{"compound": "Li3NbO4", "space_group": "I-42m", "method": "r2SCAN-L", "remark": "doubtful", "CBM effective mass [m_0]": 3.13}
{"compound": "WCoNi2Si5", "space_group": "Imm2, No. 44", "method": "SOGGA11", "density of states within about 0.2 eV of the Fermi energy [states/eV per atom]": 0.621}